Formula & Symmetry & System & Theory & Calculated electronic band gap [eV] \\
\hline
La2RuAg & P21/m & - & AM05 & 0.00 \\
distrontium germanide & Fm$\bar{3}$m & -1.5% uniaxial strain along [111], other dimensions held & MN12-SX & 0.77 \\